Calculated properties

Ga on Ni's site in amorphous Ni55W45, mean over sites by r2SCAN (remark: a learned potential made the glass) -> net atomic charge of Ga from Bader analysis 0.03 e, atoms-in-molecules (AIM) volume of Ga 12.1 Å³, magnetic moment of Ga 0 μB, distance from Ga to its nearest neighbor 2.34 Å